First-principles data

We ran r2SCAN+rVV10 on the reaction SiHCl3(g) → SiHCl2* + Cl* (dissociative adsorption; the two halves go to the two atoms of one dimer) at whichever two nearby dimer atoms give the lowest path (bare Ge and bare Ge) on 2×1-reconstructed clean Ge(001) surface at −3.0% biaxial in-plane strain (2.41 nm² simulation cell) and found that its transition-state interatomic distance of the Si–Ge bond made in the reaction is 2.69 Å, its transition-state interatomic distance of the Cl–Ge bond made in the reaction is 2.54 Å, its TS bond length of the Si–Cl bond that is cleaved is 2.20 Å and its lower bound on ν_imag at the transition state is 35 cm-1.

We ran r2SCAN+rVV10 on the reaction GeH3SiH3(g) + H* → SiH3* + GeH4(g) (exchange with a surface group; the two bonds swap partners) at a surface Ge atom next to Ge on hydrogen-terminated Si(001)-2×1 surface (computational cell spanning 2.36 nm^2) and found that its TS bond length of the new Si-Ge bond is 2.85 Å, its TS bond length of the new Ge-H bond is 1.96 Å, its TS bond length of the scissile Si-Ge bond is 2.78 Å, its TS bond length of the scissile Ge-H bond is 2.08 Å and its lower bound on the magnitude of the TS imaginary frequency is 1022 cm-1.